Computed values

GGA-PBE predicts that Sn substituting for In (site 1 of 2) in In2O3 [Pbca] (1 in 16) has a lattice constant a of 5.591 Å, a lattice constant b of 5.789 Å, a c-axis lattice parameter of 16.21 Å, an average distance from the dopant site to its 6 nearest neighbors of 2.132 Å and a per-atom volume change ΔV/V$_{0}$ of 0.701 %.
GGA-PBEsol predicts that the (0001) surface of CaMg2Sb2 [P-3m1] (7.5 Å film) has an avg. NN distance r$_{NN}$ of 2.856 Å, a slab thickness between the outermost nuclei of 5.008 Å and a min. internuclear distance of 2.750 Å.